Simulation summary

Within HSE12s, the neutral Al_Co defect (next to 7 Al and 1 Ti) in intermetallic TiCo6Al5 in Cmmm, #65 (supercell of 36 atoms) (remark: doubtful: the cells may be in different spin or electronic states, so their differences needn't come from the stated change) is found to have a DOS within ~0.4 eV of EF of 0.353 states/eV per atom.
Ga substituting for Al in V6MoAl in Amm2 (1 in 4) was studied in DFT-PBEsol, where its DOS within ~0.4 eV of EF equals 1.076 states/eV per atom.
TaW3Se6Te2 in P3m1 was studied in TASK, where its DOS within ~0.4 eV of EF equals 0.192 states/eV per atom.
Within DFT-HSE06, MgScPt in Pnma is found to have a DOS within ~0.4 eV of EF of 0.465 states/eV per atom.
The Rh_Co defect in lanthanum cobalt carbide LaCoC2 in Amm2, #38 (1 of 8 replaced) was studied in r2SCAN+rVV10, where its DOS within ~0.4 eV of EF equals 0.379 states/eV per atom.
the barium palladium nitride BaPdN in P4_2/mmc, #131 was studied in DFT-r2SCAN, where its DOS within ~0.4 eV of EF equals 0.425 states/eV per atom.
The neutral V_Cl defect (site 1 of 3) in Ru2Cl5I in Amm2, #38 (supercell of 32 atoms) was studied in HSE06+D3(BJ), where its DOS within ~0.4 eV of EF equals 0.286 states/eV per atom.
The neutral Si_i defect in strontium calcium silicide Sr9CaSi6 in C2/m, #12 (supercell of 32 atoms) was studied in vdW-DF2, where its DOS within ~0.4 eV of EF equals 0.545 states/eV per atom.